First-principles data

Formula, Space group, System, Method, Remark, Result
FeAgSnSb, No. 31, -, DFT-PBE, -, theoretical density 8.259 g cm⁻³; mean nearest-neighbor separation 2.706 Å; lattice constant a 3.272 Å; unit-cell parameter b 8.794 Å; cell length c 5.650 Å; mean Fe-site bond distance (CN = 10) 2.876 Å
WFe2B3, No. 63, -, DFT (LDA), doubtful: it includes the strain energy of another functional's geometry, formation energy -0.4 eV per atom
CoNiSi, No. 216, -, WC, -, density of states N(E) averaged over approximately EF ± 0.2 eV 1.465 states/eV per atom; average vF 2.060 10⁵ m/s; spin polarization ratio near the Fermi energy -60.09 %; maximum local spin moment 1.014 μ_B
CdSnAs2, No. 115, -, DFT-r2SCAN, -, volume 28 Å3/atom
ordered InGa0.5Al0.5O3, No. 187, -, DFT-PBEsol, -, me* 0.23 m_0
HfZr2NbO8, No. 21, -, DFT-PBE, -, computed energy gap 0.0 eV
Cr2F3Cl3, -, "sheet, +2.4% uniaxial strain in its plane, at right angles to a shortest lattice vector", DFT-PBE, doubtful, electron affinity (EA) 4.7 eV
Mo2SSe3, P3m1, -, B3LYP, -, computed energy gap 1.6 eV